{"compound": "orthorhombic C3H5N3O8", "space_group": "Cmc2_1, #36", "system": "-0.5% biaxial strain in the (001) plane", "method": "HSE06+D3(BJ)", "remark": "doubtful", "effective mass of electrons [m0]": 5.99}